Within a qubit's simulation, cubic lead (#225) (resistance: 4, gap: 0.97) is found to have a qubit's frequency of 34.9 GHz.